Computed values

According to HSE, interstitial carbon near the 4H-SiC(0001)/Al2O3 interface (2.8 Å into the amorphous Al2O3 from interface 1, the Si face, (0001), of 4H-SiC against Al2O3, bonded to 1 Al + 2 O at charge +2, bonded to 2 Al + 1 H + 1 O at charge -2) (remark: one site in one model; the glass itself may hold the carrier; its rebonding leaves an atom further out short of a bond; the defect moves or rebonds away from this site; this method missed its lab check) has a transition level above valence band of 4H-SiC (-1/-2) of 2.66 eV, a transition level below conduction band of 4H-SiC (-1/-2) of 0.48 eV, a transition level above valence band of amorphous Al2O3 (-1/-2) of 4.53 eV and a transition level below conduction band of amorphous Al2O3 (-1/-2) of 0.91 eV.
At the optB88-vdW//rev-vdW-DF2 level, SiH2Cl2(ads) on C54-TiSi2(111) (Si-term., 15.4 F/nm² preadsorbed) (1.36 nm² cell) (remark: the same calculation in rev-vdW-DF2 missed its lab check on clean surfaces; the surface itself rearranges; the layer rearranges into a lower form than its reference; an adsorbed state may be short-lived; may include a further rebuilding of the surface; it binds differently on the clean surface) shows a change in adsorption energy from the clean surface (positive if weaker) of -0.08 eV.